Formula, Case, Functional, Remark, Quadrupole coupling C_Q of ¹¹⁵In [MHz], Field-gradient asymmetry η
non-crystalline InGaZnO4, "In atom (bonded to 5 O; to 6 O without the defect; 3.93 Å from the defect) at an O vacancy holding one H (charge -1; as H on metal; the missing O was bonded to 2 Ga and 1 Zn; nearest metals Zn at 1.6 Å, Ga at 1.8 Å, Ga at 1.9 Å, Zn at 3.2 Å and In at 3.3 Å)", r²SCAN, "such values missed their lab check, which had only other elements; a learned potential made the glass; it may ionize in a larger cell; metals trap two of the electrons, and in HSE06 such forms are almost never as stable as charge +1", 226, 0.70